DFT results

crystal & space group & system & functional & remark & result \\
\hline
4H-SiC & P63mc & Cl on C's site, 4H polytype, charge +2, spin 1/2, on the hexagonal site of C, about Cs symmetry, nucleus: C with 4 Si at 1.83 to 1.90 Å, 1.83 Å from the atom with the most spin, mean of 2 alike & DD-PBE0 on HSE06 geometries & - & carbon-13 contact hyperfine coupling 14.4 MHz; dipolar ¹³C hyperfine coupling constant T (A∥ = a$_{iso}$ + 2T) 2.21 MHz; atomic spin population (Voronoi partitioning) 0.026 electrons \\
C & Fd-3m & vacancy of C next to interstitial H, charge -1, spin 1, about C3v symmetry, nucleus: C with 3 C at 1.49 to 1.50 Å, with the most spin, mean of 3 alike & r2SCAN on HSE06 geometries & in a test radical the isotropic part was over 25% off the all-electron value & carbon-13 contact hyperfine coupling 127 MHz; dipolar ¹³C hyperfine coupling constant T (A∥ = a$_{iso}$ + 2T) 28.5 MHz \\